LDA run on orthorhombic CoNiB2 (space group Amm2, No. 38), (010) face, 5.8 Å slab (remark: doubtful: it includes the strain energy of another functional's geometry) finished: γ_surf = 3.37 J/m^2
PET-OMat-S (machine-learned potential) run on loellingite iron diarsenide, (010) face, 18.0 Å slab finished: γ_surf = 1.13 J/m^2
GGA-PBE run on trigonal NiZnInSb (space group P3m1, No. 156), (11-20) face, 8.5 Å slab finished: γ_surf = 0.76 J/m^2
GGA-PBEsol run on trigonal ZrTiNbN3 (space group P3m1, No. 156), (11-20) face, 7.7 Å slab finished: γ_surf = 2.74 J/m^2
GGA-PBE run on rhombohedral Zr2CN (space group R-3m, No. 166), (10-10) face, 3.8 Å slab (remark: doubtful: it includes the strain energy of another functional's geometry) finished: γ_surf = 2.49 J/m^2
GGA-PBE run on orthorhombic CoFe (space group Cmme, No. 67), (010) face, 6.0 Å slab finished: γ_surf = 2.26 J/m^2
PET-MAD-S 1.6+D3(BJ) (machine-learned potential) run on tetragonal Mg2SnSiN4 (space group I-4, No. 82), (100) face, 4.7 Å slab finished: γ_surf = 1.93 J/m^2
LDA run on PbSO3 (space group Pnma), (001) surface, 6.8 Å film (remark: doubtful: it includes the strain energy of another functional's geometry) finished: γ_surf = 0.35 J/m^2
MEAM (force field) run on monoclinic Co3Al4 (space group C2/m, No. 12), (001) face, 13.5 Å slab finished: γ_surf = 1.50 J/m^2
GGA-PBE run on ZrS (space group P4/nmm), (110) surface, 5.1 Å film finished: γ_surf = 0.49 J/m^2
r²SCAN run on tetragonal PtPdSi (space group I-4m2, No. 119), (100) face, 4.0 Å slab (remark: doubtful: it includes the strain energy of another functional's geometry) finished: γ_surf = 1.45 J/m^2
GGA-PBE run on tetragonal RbNaClI (space group P4mm, No. 99), (110) face, 9.7 Å slab finished: γ_surf = 0.10 J/m^2
MEAM (force field) run on 4H-elemental silver, (0001) face, 16.7 Å slab finished: γ_surf = 0.83 J/m^2 [experimental value: Ag (Fm-3m): mean surface energy = 1.14 J/m² (crystal-vapour)]
GGA-PBEsol run on monoclinic ZrTiO4 (zirconium titanate) (space group C2/m, No. 12), (001) face, 14.5 Å slab finished: γ_surf = 0.86 J/m^2
GGA-PBEsol run on C7Si (space group P3m1), (11-20) surface, 6.6 Å film finished: γ_surf = 2.18 J/m^2
GGA-PBEsol run on orthorhombic Cd2HgSSe2 (space group Imm2, No. 44), (100) face, 6.4 Å slab finished: γ_surf = 0.35 J/m^2
GGA-PBE run on hexagonal CoAg (space group P-6m2, No. 187), (11-20) face, 8.1 Å slab finished: γ_surf = 0.93 J/m^2
PET-OMat-S (machine-learned potential) run on orthorhombic SrCaSi (space group Pnma, No. 62), (010) face, 7.3 Å slab finished: γ_surf = 0.68 J/m^2
PET-MAD-S 1.6 (machine-learned potential) run on orthorhombic lanthanum gallate (space group Pnma, No. 62), (100) face, 11.0 Å slab finished: γ_surf = 1.35 J/m^2
r²SCAN run on orthorhombic Ti2IrNiSi2 (space group Pmn2_1, No. 31), (100) face, 3.7 Å slab finished: γ_surf = 2.47 J/m^2
PET-OMat-S (machine-learned potential) run on cubic Cs2TaCl6 (space group Fm-3m, No. 225), (111) face, 18.4 Å slab finished: γ_surf = 0.05 J/m^2
r²SCAN run on α-tungsten disilicide, (110) face, 11.4 Å slab (remark: doubtful: it includes the strain energy of another functional's geometry) finished: γ_surf = 2.40 J/m^2
GGA-PBE run on monoclinic InGaAl2N4 (space group Cm, No. 8), (010) face, 8.1 Å slab finished: γ_surf = 1.64 J/m^2
GGA-PBE run on orthorhombic TaVO5 (space group Pmn2_1, No. 31), (100) face, 5.6 Å slab finished: γ_surf = 0.49 J/m^2